First-principles data

1. BaMgMo3O8 (10-11) in P6_3mc, hexagonal: r2SCAN (remark: may be polar) E_surf 1.20 J/m²